DFT results

Within hybrid DFT (HSE06), SrCa2P2 (space group P-3m1, no. 164) is found to have a mean electron effective mass of 0.68 electron masses.

Li4PbSb2 (space group R-3m, no. 166) was studied in DFT (r2SCAN), where its mean electron effective mass equals 0.22 electron masses.